crystal & space group & case & theory & remark & result \\
\hline
Cu2FCl & P4/mmm & at 4 GPa & GGA-PBE & doubtful & density of states within about 0.2 eV of the Fermi level 0.050 states/eV per atom \\
MnTa2Fe & P4/mmm & - & GGA-PBE & - & density of states within about 0.2 eV of the Fermi level 0.635 states/eV per atom; mean Fermi velocity 3.700 10⁵ m/s; spin polarisation near the Fermi level 56.38 %; largest spin moment on one atom 0.922 μB \\
SrSc2NbO6 & P4/mmm & at 3 GPa & PW91 & - & density of states within about 0.2 eV of the Fermi level 0.295 states/eV per atom \\
C15 NbCr2 & Fd-3m & +2.4% biaxial strain in the (001) plane & r²SCAN & - & density of states within about 0.2 eV of the Fermi level 0.905 states/eV per atom \\
GeGa2Te4 & R-3m & at 3 GPa & r2SCAN+D3(BJ) & - & density of states within about 0.2 eV of the Fermi level 0.430 states/eV per atom \\
NbMoIr6 & P-6m2 & - & r²SCAN & - & density of states within about 0.2 eV of the Fermi level 0.458 states/eV per atom \\
BaZrAl8 & C2/m & - & DFT-LDA & - & density of states within about 0.2 eV of the Fermi level 0.388 states/eV per atom \\
ZrReS3Te & P3m1 & - & GGA-PBE & - & density of states within about 0.2 eV of the Fermi level 0.846 states/eV per atom \\